Computed values

formula	symmetry	case	theory	remark	surface energy [J m-2]
ScZr3Cu4	P4/mmm	(110) surface, 9.1 Å film	optB88-vdW	doubtful: it includes the strain energy of another functional's geometry	1.6
(010)-oriented intermetallic Au$_2$SnBi$_2$ surface	P2$_1$/m, #11	8.6 Å thick	HSE	doubtful: it includes the strain energy of another functional's geometry	0.3
Ga$_2$AlAs$_3$ (gallium aluminum arsenide)	C2, #5	(100) surface plane, 6.0 Å thick	PBEsol+D3	doubtful: it includes the strain energy of another functional's geometry	1.0
CaNiAgGe (calcium nickel silver germanide)	P4/nmm, #129	(100) surface plane, 3.9 Å thick	r²SCAN	-	1.0
(110)-oriented intermetallic Ti$_3$In surface	Fm$\bar{3}$m, #225	6.9 Å thick	r²SCAN	doubtful: the cell's symmetry or starting geometry may have kept it from a lower structure	1.6
(100)-oriented intermetallic BaIrCu surface	C2/m, #12	5.3 Å thick	r²SCAN	-	0.6
(110)-oriented K$_3$NbO$_2$S$_2$ surface	Fmm2, #42	13.7 Å thick	MACE-MPA-0 (machine-learned potential)	-	0.3
MgY$_4$Te$_5$ (magnesium yttrium telluride)	I4/m, #87	(100) surface plane, 9.6 Å thick	PET-OMat-S (machine-learned potential)	-	0.4
NaVF$_4$ (sodium vanadium fluoride)	P2$_1$/c, #14	(001) surface plane, 11.0 Å thick	HSE	-	0.5
(11$\bar{2}$0)-oriented CdPb$_3$S$_2$Se$_2$ surface	R$\bar{3}$m, #166	4.2 Å thick	r²SCAN	-	0.2
PtSiS	Pca21	(100) surface, 11.5 Å film	PET-OMAD-S (machine-learned potential)	-	1.4
ScHf2Rh4Zn	R-3m	(10-10) surface, 3.9 Å film	GGA-PBEsol	-	2.1
Cr$_8$N (chromium nitride)	P4$_2$/mnm, #136	(100) surface plane, 4.1 Å thick	r²SCAN	-	3.3
(010)-oriented As$_2$Cs$_2$In$_2$O surface	C2/m, #12	6.5 Å thick	GGA-PBEsol	-	0.5
PtNi$_2$B (platinum nickel boride)	Cmcm, #63	(010) surface plane, 8.3 Å thick	r2SCAN+rVV10	-	2.4
(001)-oriented intermetallic MoCo$_2$ surface	Cmcm, #63	6.1 Å thick	WC	doubtful: it includes the strain energy of another functional's geometry	3.1
KBH4	P42/nmc	(100) surface, 7.0 Å film	DFT-LDA	doubtful: it includes the strain energy of another functional's geometry	0.3
(100)-oriented intermetallic Fe$_6$Ga$_2$Al surface	C2/m, #12	5.9 Å thick	r²SCAN	-	2.0
Au$_4$Si (gold silicide)	I$\bar{4}$2m, #121	(110) surface plane, 4.0 Å thick	GGA-PBEsol	-	1.0
(010)-oriented Pu surface	Fddd, #70	6.9 Å thick	HSE	doubtful: it includes the strain energy of another functional's geometry	1.9
Ca2Rh2Sb	C2/c	(100) surface, 14.4 Å film	HISS	doubtful: it includes the strain energy of another functional's geometry	1.1
MgZn2O3	C2221	(110) surface, 8.6 Å film	rigid-ion Morse (force field)	-	2.0
(11$\bar{2}$0)-oriented C$_2$SSc$_4$Se surface	P$\bar{6}$m2, #187	5.2 Å thick	DFT-LDA	doubtful: it includes the strain energy of another functional's geometry	2.0
(110)-oriented intermetallic Y$_2$ZnAl surface	Fm$\bar{3}$m, #225	12.6 Å thick	vdW-DF-C09	doubtful: it includes the strain energy of another functional's geometry	1.5